According to WC, the (11-20) surface of AlGaAsSb [P3m1, No. 156] (8.4-Å-thick slab) has a calculated direct band gap of 1.290 eV.

At the vdW-DF-C09 level, a (100)-oriented film of MgSiO3 (thickness ≈ 12 Å, indices referred to the ordered cell, Se substituted for the outermost O) shows a calculated direct band gap of 0.835 eV.

At the rSCAN level, SnSiO4 [P2_1, No. 4] shows a calculated direct band gap of 3.558 eV.

Measurements on bulk Ga2O3 (α (corundum), R-3c) find a smallest direct gap of 5.3 eV. At the HSE06@PBE level, the (0001) surface of α-Ga2O3 [R-3c, No. 167] (4.5-Å-thick slab) shows a calculated direct band gap of 4.134 eV.